Q: What does DFT-r2SCAN give for shandite-type Pd3Tl2S2 (remark: metallic, and in good metals electrons carry most of the heat)?
A: The electronic thermal conductivity by Wiedemann Franz at 300 K is 11 W/(m K), the bulk over shear modulus is 3.56, the longitudinal sound speed is 3.00 km/s, the transverse sound speed is 1.36 km/s, the mean sound speed is 1.53 km/s, the Debye temperature is 167 K and the minimum lattice thermal conductivity is 0.43 W/(m K).

Q: What does DFT-r2SCAN give for ZrTiZn in #129 (remark: metallic, and in good metals electrons carry most of the heat)?
A: The electronic thermal conductivity by Wiedemann Franz at 300 K is 9.6 W/(m K), the bulk over shear modulus is 2.46, the longitudinal sound speed is 5.06 km/s, the transverse sound speed is 2.60 km/s, the mean sound speed is 2.91 km/s, the Debye temperature is 330 K and the minimum lattice thermal conductivity is 0.83 W/(m K).